Calculated properties

atomic sulfur adsorbed on the Al–Rh-terminated (110) surface of RhAl, S areal density 1.3 nm⁻², minimum-energy site | rev-vdW-DF2 (remark: this method missed its lab check on pure metals) | sulfur chemisorption energy (gas reference: H2S minus H2, exothermic negative) -1.57 eV
atomic H on the ferromagnetic Ni(100) surface, 1.8 H atoms/nm², most stable site | BEEF-vdW on rescaled rev-vdW-DF2 geometries (remark: the same calculation in rev-vdW-DF2 missed its lab check on pure metals) | reaction energy for 1/2 H2(g) → H(ads) (negative means exothermic) -0.27 eV
clean InN(000-1) 2x2, In adatom model, reaction AlCH3(g) → AlCH3* (adsorption of a growth species), periodic surface cell, 1.30 nm² | RPBE//r2SCAN+rVV10 (remark: not checked against measurements; a bond of the slab itself opens) | adsorption energy E_ads (negative if bound) -5.07 eV
F* on Ti(0001), F areal density 1.9 nm⁻², minimum-energy site | RPBE on rescaled rev-vdW-DF2 geometries (remark: the same calculation in rev-vdW-DF2 missed its lab check on pure metals; magnetic, but relaxed without spin) | energy of HF(g) → adsorbed F + ½ H2(g), negative if exothermic -2.59 eV
clean (110)-oriented AlAs surface, reaction Sb2(g) → Sb2* (adsorption of a growth species), slab area 1.36 nm² per cell | rev-vdW-DF2//r2SCAN+rVV10 (remark: not checked against measurements) | adsorption energy (negative if bound) -1.84 eV
InAs(110) surface without adsorbates, reaction As4(g) → As4* (adsorption of a growth species), periodic surface cell, 1.57 nm² | RPBE//r2SCAN+rVV10 (remark: not checked against measurements) | adsorption energy E_ads (negative if bound) 0.13 eV
atomic Cl on the Ta(110) surface, 1.6 Cl atoms/nm², most stable site | rev-vdW-DF2 (remark: this method missed its lab check on pure metals) | energy of HCl(g) → adsorbed Cl + ½ H2(g), negative if exothermic -2.52 eV
atomic phosphorus adsorbed on the Al–Ru-terminated (110) surface of RuAl, P areal density 1.3 nm⁻², minimum-energy site | rev-vdW-DF2 (remark: this method missed its lab check on pure metals) | E_ads(P) vs. PH3(g) − 3/2 H2(g) (exothermic if < 0) -2.13 eV